Computed values

* ZnInGaO4 (R3m), Ca on Ga's site, ordered model, charge -1: HSE06 (remark: its small supercell probably lowers the symmetry) on-site IFC of Ca (softest axis) 14.5 eV/Å², middle eigenvalue of the on-site force-constant matrix of Ca 15.0 eV/Å², maximum principal value of the onsite force-constant tensor Φii of the calcium atom 15.1 eV/Å²
* diamond cubic Si (Fd-3m), Ca on Si's site, charge +1, 1 unpaired electron, Ca relaxed off the site: r2SCAN (remark: rough, as its spin state depends on the k-points; rough, as an atom is too loosely held to be harmonic; its structure depends on the supercell's size) on-site IFC of Ca (softest axis) 2.0 eV/Å², middle eigenvalue of the on-site force-constant matrix of Ca 4.0 eV/Å², maximum principal value of the onsite force-constant tensor Φii of the calcium atom 8.3 eV/Å²
* cubic diamond (C), calcium substitutional, charge state -1, 1 unpaired electron: r2SCAN on-site IFC of Ca (softest axis) 17.4 eV/Å², middle eigenvalue of the on-site force-constant matrix of Ca 28.3 eV/Å², maximum principal value of the onsite force-constant tensor Φii of the calcium atom 47.8 eV/Å²
* rutile SnO2, calcium substitutional on tin, net charge -2 e: HSE06 on-site IFC of Ca (softest axis) 9.1 eV/Å², middle eigenvalue of the on-site force-constant matrix of Ca 15.1 eV/Å², maximum principal value of the onsite force-constant tensor Φii of the calcium atom 18.0 eV/Å²
* alpha-GaN, calcium substitutional on gallium, net charge -1 e: HSE06 on-site IFC of Ca (softest axis) 13.3 eV/Å², middle eigenvalue of the on-site force-constant matrix of Ca 15.8 eV/Å², maximum principal value of the onsite force-constant tensor Φii of the calcium atom 15.8 eV/Å²
* wurtzite AlN, calcium substitutional on aluminum, net charge -1 e: HSE06 on-site IFC of Ca (softest axis) 14.7 eV/Å², middle eigenvalue of the on-site force-constant matrix of Ca 17.9 eV/Å², maximum principal value of the onsite force-constant tensor Φii of the calcium atom 17.9 eV/Å²
* rock salt MgO, calcium substitutional on magnesium, zero net charge: r2SCAN onsite force constant Φii of the calcium atom along any direction 18.3 eV/Å²